Calculated properties

compound, space group, theory, mode-averaged Grüneisen parameter at 300 K calculated with the r²SCAN functional
Se₂Ta₃, I4/mmm, "r2SCAN+rVV10, quasi-harmonic to first order", 0.65